Within transition-state theory on optB88-vdW//r2SCAN+rVV10, the reaction Ru(EtCp)2 → C14H17Ru* + H* (by C-H scission; Ru(EtCp)2 = bis(ethylcyclopentadienyl)ruthenium) at a full inhibitor layer of butylamine (bound by BuNH2 → C4H10N* + ½ H2; 2.5 per nm²), less one molecule per cell, on bare ruthenium(0001) (supercell area 1.57 nm², p_gas = 10 Pa) (remark: not checked against measurements; a higher saddle may lie on the way; an unconfirmed saddle; the inhibitors move aside, over an unknown barrier; with estimated vibrations) is found to have a Arrhenius activation energy of the reaction from the adsorbed state (250 °C) of 0.18 eV, a log10 of the rate constant of the reaction from the adsorbed state in s⁻¹ (250 °C) of 11.3, a log10 of the reverse rate constant in s⁻¹ (250 °C) of 0.0 and a log10 of the reaction probability per collision (250 °C) of 0.0. a shorted metal-ferroelectric-metal structure of Pca2_1 HfO₂(001) with Mo(110) as top and bottom electrodes (8 cation layers thick, bcc Mo strained to match the film, single domain with abrupt interfaces, polarization relative to cubic fluorite) was studied in TASK on r2SCAN+rVV10 geometries (remark: not checked against measurements), where its out-of-plane electric field in the film (negative if it opposes the polarization) equals 1.5 MV/cm. gaseous GeMe(SiH3)⁻ (doublet, anion of: methyl(silyl)germanium) was studied in ωB97X-D3(BJ), where its Hirshfeld charge on the Ge atom equals -0.36 e, its Hirshfeld charge on the methyl ligand equals -0.27 e, its Hirshfeld charge on the silyl ligand equals -0.36 e, its Hirshfeld spin population on the Ge atom equals 0.78, its Hirshfeld spin population on the methyl ligand equals 0.07 and its Hirshfeld spin population on the silyl ligand equals 0.15. peracetic acid (PAA) oxidation of the Si–Si bond of the Si model cluster SiH(OH)₂–SiH₃ in aqueous solution (with 3 extra water molecules treated explicitly, 1 mol L⁻¹ etchant, oxidation via a multistep mechanism) was studied in LC-ωPBE-D3(BJ)/SMD//B3LYP-D4 (remark: this method missed its lab check; in ωB97M-V/SMD it lies below a neighboring minimum, so is no barrier from that side), where its Gibbs energy of the first transition state relative to the separated reactants (Si-O forms and H transfer, 25 °C) equals 62.0 kJ/mol. Nb_Al in AlAs was studied in G0W0@r2SCAN + r2SCAN relaxation energies (remark: less sure for a partly filled d or f shell; a charge may not be stable; not converged with the cell's size; not checked against measurements), where its transition level above valence band (+2/+1) equals 0.46 eV. Within r2SCAN+rVV10, an O atom (bonded to C and Sn; one of 2 alike) of gaseous bis(1-dimethylamino-2-methyl-2-propoxo)tin (Sn(dmamp)2) (free molecule) is found to have a bond length O-C of 1.40 Å and a bond length O-Sn of 2.05 Å. Within LAK with a full core hole on r2SCAN geometries, an O atom (neighbours Zn at 1.87 Å (which has 4 O), Zn at 2.07 Å (4 O), In at 2.10 Å (5 O), Zn at 2.44 Å (5 O); 3.99 Å from the defect) at an O vacancy (charge 0; the missing O was bonded to 1 Ga and 2 Zn; nearest metals Ga at 1.5 Å, Zn at 1.7 Å, Zn at 1.7 Å, Zn at 3.4 Å and Zn at 3.4 Å) in amorphous oxide with a metal composition of In:Ga:Zn = 1:1:4 (1 eV smearing, energy calibration from the experimental ZnO peak position) (remark: such values missed their lab check; a learned potential made the glass) is found to have an onset of the O K-edge absorption (where the cross-section reaches 0.25 Mb) of 531.18 eV, a centroid of the O K-edge absorption (over 528 to 548 eV) of 538.15 eV, a peak energy of the O K-edge absorption (1st of 3 peaks) of 532.9 eV, a peak energy of the O K-edge absorption (2nd of 3 peaks) of 536.3 eV and a peak energy of the O K-edge absorption (3rd of 3 peaks) of 538.9 eV. Within HSE06, Fᵢ in 4H-SiC (P6₃mc, #186) (remark: a lower state may be missing; the host's gap may be too narrow; this method missed its lab check) is found to have a transition level above valence band (+1/-1) of 0.95 eV and a transition level below conduction band (+1/-1) of 2.19 eV. Within HSE06 (partly with r2SCAN force constants) + T-matrix and Boltzmann transport, Te_Sb in AlSb (defects of charge +1 at 1 × 10²⁰ cm⁻³, no scattering by free electrons or holes) (remark: the same calculation in r2SCAN missed its lab check on dopants that give free carriers) is found to have a lattice thermal conductivity at 300 K (with only the defect's mass change) of 67.9 W/(m K). Mo in place of one Si atom in the top plane of the Ru/Si-terminated CsCl-type RuSi(110) surface was studied in rev-vdW-DF2 (remark: this method missed its lab check on pure metals), where its substitution energy (Mo taken from solid Mo, Si returned to solid Si) equals 1.87 eV and its segregation energy (from the like site 4.2 Å deep, negative if this site is favored) equals -0.27 eV. Within r2SCAN, solute In atoms in CuAl₂ (I4/mcm, #140) (element-rich limits at μi = μi(pure element) or where a vacancy formation energy reaches zero, other compounds neglected) (remark: this method missed its lab check) is found to have an equilibrium activation energy of diffusion by Al vacancies, from its most stable site (Cu-rich) of 1.61 eV and an equilibrium activation energy of diffusion by Al vacancies, from its most stable site (Al-rich) of 1.85 eV. Within r2SCAN-D4/SMD//B3LYP-D4, the wet chemical oxidation of the Ge-Si bond in SiGe (cluster model Ge(SiH₃)(OH)₂-SiH₃) by aqueous H₂O₂ (1 further explicit water, etchant at 1 mol/L, multistep oxidation) (remark: this method missed its lab check; ωB97M-V's barriers for Ge and SiGe are far above those from measured etch rates) is found to have a Gibbs energy barrier at 25 °C (largest rise from the reactants or any minimum reached first) of 89.8 kJ/mol and a log10 of the Eyring rate per bond in s⁻¹ (25 °C, 1 mol/L of etchant) of -2.9. SrPd2Si2 (I4/mmm) (r2SCAN structure) was studied in HSE06 + Boltzmann transport with a constant relaxation time (remark: the same calculation in r2SCAN missed its lab check on Hall coefficients for a constant mean free path; a component's sign depends on the scattering that is assumed), where its ordinary weak-field Hall coefficient at 295 K (negative if electron-like) (field along a) equals 0.979 ×10⁻¹⁰ m³/C, its ordinary weak-field Hall coefficient at 295 K (negative if electron-like) (field along c) equals -0.339 ×10⁻¹⁰ m³/C and its ordinary weak-field Hall coefficient at 295 K (negative if electron-like) (averaged over directions) equals 0.540 ×10⁻¹⁰ m³/C. Within rev-vdW-DF2//r2SCAN+rVV10, Hf(NO3)4 adsorbed on a full inhibitor layer of aniline (bound by aniline → C6H6N* + ½ H2; 5.4 per nm²), less one molecule per cell, on bare copper(111) (1.48 nm² supercell) (remark: not checked against measurements) is found to have a molecular adsorption energy (negative if bound) of -0.45 eV. the gas-phase reaction Ni(CO)3(NH3) → Ni(CO)2(NH3) + CO was studied in PBE0-D3(BJ), where its Ni-C distance to the leaving ligand in the reactant equals 1.779 Å, its total Wiberg-Mayer bond order to the leaving ligand equals 0.72, its relaxed force constant of the bond that breaks equals 247 N/m, its Bader charge on the leaving ligand in the reactant equals -0.21 e and its electronic dissociation energy to unrelaxed fragments equals 180 kJ/mol. Within ωB97M-V//ωB97X-D3(BJ), the abstraction RuCl₄(g) + SiH₃(g) → RuCl₃(g) + SiH₃Cl(g) is found to have a Eckart tunneling factor at the highest transition state (100 °C, quartet path) of 1, a Eckart tunneling factor at the highest transition state (200 °C, quartet path) of 1, a Eckart tunneling factor at the highest transition state (300 °C, quartet path) of 1 and a Eckart tunneling factor at the highest transition state (400 °C, quartet path) of 1.